With HISS, we obtain for the (010) facet of monoclinic BaCs₂I₄ (C2/m) (10.2 Å film) an electron affinity χ of 1.8 eV.